With r²SCAN with spin–orbit coupling, we obtain for holes in LaInWO6 in P-31c (remark: The holes are so heavy that they may hop rather than move in bands, which the calculation assumes) a maximum S²σ/τ at room temperature of 13 ×10¹⁰ W/(m K² s), a maximum S²σ/τ at 600 K of 16 ×10¹⁰ W/(m K² s) and a maximum S²σ/τ at 900 K of 17 ×10¹⁰ W/(m K² s).

With HSE06 with spin–orbit coupling, we obtain for n-type carriers in kurgantaite (SrCaB5O9Cl·H2O) a maximum S²σ/τ at room temperature of 3.0 ×10¹⁰ W/(m K² s), a maximum S²σ/τ at 600 K of 8.4 ×10¹⁰ W/(m K² s) and a maximum S²σ/τ at 900 K of 15 ×10¹⁰ W/(m K² s).

Calculations on electrons in LaAsO4 in I41/a with HSE06 with spin–orbit coupling yield a maximum S²σ/τ at room temperature of 28 ×10¹⁰ W/(m K² s), a maximum S²σ/τ at 600 K of 59 ×10¹⁰ W/(m K² s) and a maximum S²σ/τ at 900 K of 73 ×10¹⁰ W/(m K² s).

With r²SCAN with spin–orbit coupling, we obtain for electrons in Sr2InTaO6 in P21/c a maximum S²σ/τ at room temperature of 7.6 ×10¹⁰ W/(m K² s), a maximum S²σ/τ at 600 K of 16 ×10¹⁰ W/(m K² s) and a maximum S²σ/τ at 900 K of 18 ×10¹⁰ W/(m K² s).